- Sc₃Co₄Cu in R3̄m, #166: MS1 computed electronic band gap 0.00 eV
- Zr4FeGa in P4/mcc: r2SCAN density 6.879 g/cm3, mean nearest-neighbour (NN) spacing 2.696 angstrom, a-axis lattice constant 6.497 angstrom, c 5.609 angstrom, mean Fe-site bond distance (CN = 10) 2.701 angstrom
- Ti₃Nb₃Pt₂ in R32, #155: MS0 volume per atom 16.3 Å^3/atom
- Cs₂NaSbO₄ in I4̄, #82, at 1.5 GPa: revM11 computed Eg^dir 9.891 eV
- TaAu₆Sb in P4/mmm, #123: optB86b-vdW density of states within about 0.2 eV of the Fermi energy 0.729 states/eV per atom
- Mn3MoO6 in R-3: r2SCAN (remark: doubtful: the gap is so narrow that the bands may be inverted) hole conductivity effective mass (directional harmonic mean) 1.488 mₑ
- Fe₆PtGe in P4/mmm, #123: LDA magnetic moment per atom 1.61 μ_B/atom
- Zr3Pt3Ge2Si in P-62m: r2SCAN formation energy -1.07 eV/atom